Simulation summary

Ag1 Au2 Sn4 (space group R-3m, #166); HSE06 (remark: doubtful); density of states N(E) averaged over approximately EF ± 0.2 eV: 0.360 states/eV per atom
WNi7 (space group I4/mmm), on the lattice of WPd7; vdW-DF-C09; density of states N(E) averaged over approximately EF ± 0.2 eV: 1.370 states/eV per atom; spin polarisation of the electronic states near the Fermi level: -44.28 %; highest spin magnetic moment among all atomic sites: 0.668 μ_B
dihafnium silicide (space group I4/mcm, #140); TPSS; density of states N(E) averaged over approximately EF ± 0.2 eV: 0.388 states/eV per atom
Cd8 Ga1 Si1 (space group P1, #1), constrained to the In8GaSi lattice; WC; density of states N(E) averaged over approximately EF ± 0.2 eV: 0.381 states/eV per atom
Ir4NiCu5 (space group P3m1); r2SCAN; density of states N(E) averaged over approximately EF ± 0.2 eV: 0.774 states/eV per atom; spin polarisation of the electronic states near the Fermi level: -4.99 %; highest spin magnetic moment among all atomic sites: 0.785 μ_B
rock-salt cerium monosulfide; r²SCAN+SOC; density of states N(E) averaged over approximately EF ± 0.2 eV: 2.340 states/eV per atom
Ge3 Pd4 Sr2 Zn1 (space group P-4m2, #115), constrained to the Sr2Pd4ZnSi3 lattice; OFR2; density of states N(E) averaged over approximately EF ± 0.2 eV: 0.489 states/eV per atom
In4 Lu1 (space group P2_1/m, #11); PBEsol; density of states N(E) averaged over approximately EF ± 0.2 eV: 0.480 states/eV per atom
Al8 Ir1 (space group I4/mmm, #139), -2.25% biaxial strain parallel to (110); TASK; density of states N(E) averaged over approximately EF ± 0.2 eV: 0.366 states/eV per atom
Ce2GeCl2 (space group P-3m1), at 8 GPa; r²SCAN+D3(BJ); density of states N(E) averaged over approximately EF ± 0.2 eV: 3.302 states/eV per atom; spin polarisation of the electronic states near the Fermi level: 91.91 %; highest spin magnetic moment among all atomic sites: 0.732 μ_B
HCl (space group Fm-3m), at 1.5 GPa; HSE06; density of states N(E) averaged over approximately EF ± 0.2 eV: 0.188 states/eV per atom; avg. Fermi velocity vF: 3.154 10⁵ m/s
Ca2 Fe1 Hf1 O6 (space group Fm-3m, #225), constrained to the Ba2HfFeO6 lattice; WC; density of states N(E) averaged over approximately EF ± 0.2 eV: 0.394 states/eV per atom; spin polarisation of the electronic states near the Fermi level: -99.99 %; highest spin magnetic moment among all atomic sites: 1.686 μ_B